Mg3LiHg2 (P4/mmm) was studied in WC, where its DOS near EF (about ±0.2 eV) equals 0.245 states/eV per atom.
Within HSE06+D3(BJ), 2H-NbSe2 (remark: doubtful: a label or description may not fit the structure that was computed) is found to have a DOS near EF (about ±0.2 eV) of 0.736 states/eV per atom, a polycrystalline shear modulus in the Voigt-Reuss-Hill approximation of 30.65 GPa, a Young's modulus (Voigt–Reuss–Hill average) of 78.60 GPa and an energy relative to the 1T phase of -27.65 meV per atom.
Ba3In2Bi4 (C2/m) (+0.5% uniaxial strain along [001]) was studied in r2SCAN, where its DOS near EF (about ±0.2 eV) equals 0.145 states/eV per atom, its total energy per atom referenced to zero strain equals 0.046 meV per atom and its uniaxial stress σ (positive in tension) equals 0.144 GPa.
Within WC, Ag7Cd (Fm-3m) is found to have a DOS near EF (about ±0.2 eV) of 0.289 states/eV per atom.
PuSbTe (P4/nmm) was studied in r2SCAN, where its DOS near EF (about ±0.2 eV) equals 0.368 states/eV per atom, its near-EF spin polarization equals 52.36 % and its largest local spin magnetic moment μ_spin equals 5.052 μ_B.
MnCo3Pd (Imm2) was studied in r2SCAN (remark: doubtful: the result may owe much to the strain of another method's geometry), where its DOS near EF (about ±0.2 eV) equals 0.776 states/eV per atom, its near-EF spin polarization equals -59.09 % and its largest local spin magnetic moment μ_spin equals 3.248 μ_B.
C11b Ti2Pd was studied in r2SCAN, where its DOS near EF (about ±0.2 eV) equals 0.590 states/eV per atom and its Fermi-surface average of vF equals 4.501 10⁵ m/s.
GeSe (P63/mmc) (-2.4% biaxial strain in the (10-10) plane) was studied in SCAN, where its DOS near EF (about ±0.2 eV) equals 0.163 states/eV per atom and its Fermi-surface average of vF equals 4.260 10⁵ m/s.
Within HSE06, Fe5Co2Ni (R3m) is found to have a DOS near EF (about ±0.2 eV) of 0.217 states/eV per atom, a near-EF spin polarization of 6.50 % and a largest local spin magnetic moment μ_spin of 3.312 μ_B.
Within PBEsol, Ti2CoCu (P4/mmm) is found to have a DOS near EF (about ±0.2 eV) of 1.240 states/eV per atom, a Fermi-surface average of vF of 2.236 10⁵ m/s, a near-EF spin polarization of 4.36 %, a polycrystalline shear modulus in the Voigt-Reuss-Hill approximation of 33.97 GPa, a Young's modulus (Voigt–Reuss–Hill average) of 95.23 GPa and an elastic stiffness coefficient c11 of 186.1 GPa.
MnRhNiIn (Pmmm) was studied in AM05, where its DOS near EF (about ±0.2 eV) equals 0.408 states/eV per atom, its Fermi-surface average of vF equals 4.360 10⁵ m/s, its near-EF spin polarization equals -5.59 % and its largest local spin magnetic moment μ_spin equals 3.785 μ_B.
Nb2WMo4 (Fmm2) (P = 4 GPa) was studied in r2SCAN, where its DOS near EF (about ±0.2 eV) equals 0.516 states/eV per atom.